Simulation summary

When ordered Cs₀.₅Na₀.₅H [R3m] is calculated with optB88-vdW, the me* is 0.44 m0.

We ran DFT-r2SCAN on HfAgSi [P-6m2] and found that its formation enthalpy is -0.22 eV/atom.

When NaLiMgSe₂ [P3m1] (in the NaLiMgS₂ lattice) is calculated with DFT-HSE06, the theoretical band gap Eg is 3.64 eV.

When low-temperature orthorhombic sodium cyanide [Pmmn] is calculated with DFT-HSE06, the theoretical band gap Eg is 6.86 eV.

When Ta₂W₃Nb₂ [R-3m] is calculated with DFT-r2SCAN, the volume is 16.9 Å³ per atom.

When GaAlNAs [Cc] is calculated with TM, the volume is 15.7 Å³ per atom.

We ran DFT-PBEsol on In3TeIS [P3m1] and found that its crystal density is 6.020 g cm⁻³, its mean NN distance is 3.003 angstrom, its a is 4.223 angstrom, its unit-cell edge length c is 11.27 angstrom and its average I-site bond length (6 nearest neighbors) is 3.318 angstrom.

We ran DFT (LDA) on ordered Hg₀.₅Zn₀.₅SnSb₂ [I-4] and found that its volume is 32.2 Å³ per atom.